Calculated properties

Calculations on a thin (110)-oriented layer of PtAl (≈13 Å thick, Al → Mn substitution at the outermost Al sites) with LDA yield a mean density of states in a window of roughly ±0.2 eV centred on EF of 0.509 states/eV per atom, a spin polarization P close to the Fermi level of -2.40 % and a maximum spin magnetic moment on a single atom of 3.855 μB.
With PBE, we obtain for TiIrO4 [Cmmm] a mean density of states in a window of roughly ±0.2 eV centred on EF of 0.393 states/eV per atom.
Calculations on an isolated sheet of HfSeTe [P3m1] (number of layers: 3) with PBE yield a mean density of states in a window of roughly ±0.2 eV centred on EF of 0.198 states/eV per atom.
Calculations on FeTi2S4 [C2/m] with revPBE yield a mean density of states in a window of roughly ±0.2 eV centred on EF of 0.516 states/eV per atom.
Calculations on ZrTiN [Pmn2₁] with PBEsol yield a mean density of states in a window of roughly ±0.2 eV centred on EF of 0.504 states/eV per atom.
Calculations on the (11-20) surface of La2Ni2I [P-6m2] (6.1 Å film) with LDA yield a mean density of states in a window of roughly ±0.2 eV centred on EF of 1.019 states/eV per atom.
Calculations on CuSe₂(010) [Pnnm] (15.3 Å thin film) with r2SCAN yield a mean density of states in a window of roughly ±0.2 eV centred on EF of 0.512 states/eV per atom.
Calculations on KTl₂Bi(110) [Fm3̄m] (8.6 Å thin film) with PBE+D3 yield a mean density of states in a window of roughly ±0.2 eV centred on EF of 0.371 states/eV per atom.
With LDA+SOC, we obtain for a (111) film of Au (about 12 Å thick, with Pd for the outermost Au) a mean density of states in a window of roughly ±0.2 eV centred on EF of 0.601 states/eV per atom.
With PBEsol, we obtain for alpha-Zr(112̄0) [P6₃/mmc] (6.5 Å thin film) (remark: doubtful) a mean density of states in a window of roughly ±0.2 eV centred on EF of 1.256 states/eV per atom.
Calculations on Ge₃C(112̄0) [P6̄m2] (5.4 Å thin film) with PBE (remark: doubtful) yield a mean density of states in a window of roughly ±0.2 eV centred on EF of 0.264 states/eV per atom.
With PBE, we obtain for ordered PdGe₀.₅Si₀.₅(100) [Pmn2₁] (5.2 Å thin film) a mean density of states in a window of roughly ±0.2 eV centred on EF of 0.371 states/eV per atom.
Calculations on B2 W₀.₅Mo₀.₅(110) (4.4 Å thin film) with r2SCAN yield a mean density of states in a window of roughly ±0.2 eV centred on EF of 0.966 states/eV per atom.
Calculations on a thin (001)-oriented layer of PtCu₂Al₂ (~13 Å thick ({110} of the parent tetragonal lattice)) with AM05 yield a mean density of states in a window of roughly ±0.2 eV centred on EF of 0.286 states/eV per atom.
Calculations on RuCu₂(001) [I4/mmm] (17.5 Å thin film) with PBEsol yield a mean density of states in a window of roughly ±0.2 eV centred on EF of 0.932 states/eV per atom.
Calculations on CoNi₂(0001) [P3̄m1] (12.0 Å thin film) with LDA yield a mean density of states in a window of roughly ±0.2 eV centred on EF of 1.266 states/eV per atom, a spin polarization P close to the Fermi level of -73.53 % and a maximum spin magnetic moment on a single atom of 1.581 μB.